Crystal, System, Theory, Remark, Result
low-density a-InGaZnO4 model with ρ = 5.53 g·cm⁻³, "Ga atom (bonded to 5 O; 3.77 Å from the defect) at interstitial H (charge -1; as H on metal; nearest metals In at 1.9 Å, In at 2.0 Å, Zn at 2.2 Å, Ga at 3.2 Å and Zn at 3.3 Å)", r2SCAN, such values missed their lab check; a learned potential made the glass; usually not the lowest form at this charge, ⁷¹Ga quadrupole coupling constant (C_Q) -21.6 MHz; EFG tensor asymmetry 0.55
amorphous-phase Ga2O3, "Ga atom (bonded to 4 O at 1.81 to 1.94 Å), non-defective cell, melt-quench realization 3", HSE06 on r²SCAN geometries, such values missed their lab check; a learned potential made the glass, ⁷¹Ga quadrupole coupling constant (C_Q) 23.2 MHz
"amorphous mixed oxide of indium, gallium and zinc in the atomic proportions 1:3:2", "Ga atom (neighbours O at 1.85, 1.86 and 1.87 Å; H at 1.57 Å; nearest metal Ga at 3.03 Å; 1.57 Å from the defect) at interstitial H (charge -1; as H on metal; nearest metals Ga at 1.6 Å, Ga at 2.4 Å, Zn at 2.4 Å, Ga at 2.8 Å and Zn at 2.9 Å)", LAK on r²SCAN geometries, such values missed their lab check; a learned potential made the glass; usually not the lowest form at this charge; includes a lasting rearrangement of the glass, ⁷¹Ga quadrupole coupling constant (C_Q) -18.2 MHz; EFG tensor asymmetry 0.63
amorphous In-Ga-Zn oxide (In:Ga:Zn = 1:1:2), "Ga atom (bonded to 4 O at 1.82 to 1.86 Å), defect-free, quenched sample 1", r²SCAN with semicore states, such values missed their lab check; a learned potential made the glass, ⁷¹Ga quadrupole coupling constant (C_Q) 12.4 MHz